When a freestanding sheet of orthorhombic CuGeO<sub>3</sub> in No. 51 (1 layer) is calculated with rVV10 (remark: not the ground state), the ionization potential is 6.36 eV.